Simulation summary

Ba(N₃)Cl (space group P2₁/m), gap: HSE06, wavelength: 589, thickness: 500; an independent-particle absorption spectrum (r2SCAN, shifted to HSE06's gap); constringence 30.6
gallium monosulfide (space group C2/m), gap: HSE06, wavelength: 589, thickness: 500; an independent-particle absorption spectrum (r2SCAN+rVV10, shifted to HSE06's gap); constringence 13.4
BaSrS2 (space group R-3m), gap: HSE06, wavelength: 589, thickness: 500; an independent-particle absorption spectrum (r2SCAN, shifted to HSE06's gap); constringence 16.3
tungsten tetrachloride oxide (space group I4); an independent-particle absorption spectrum (r2SCAN+D4, shifted to HSE06's gap) (remark: on HSE06's gap); constringence 6.7
Zn(HCO₂)(OH) (space group Cc), gap: HSE06, wavelength: 589, thickness: 500; an independent-particle absorption spectrum (r2SCAN, shifted to HSE06's gap); constringence 54.6
ScAc3O6 (space group R3); r2SCAN with independent particles and HSE06's gap; constringence 37.1
YHfO₂N (space group R3m), gap: HSE06, wavelength: 589, thickness: 500; an independent-particle absorption spectrum (r2SCAN+rVV10, shifted to HSE06's gap); constringence 28.6
indium tribromide (space group C2/m), gap: G0W0, wavelength: 230, thickness: 500; an independent-particle absorption spectrum (r2SCAN+rVV10, shifted to G0W0's gap); constringence 29.9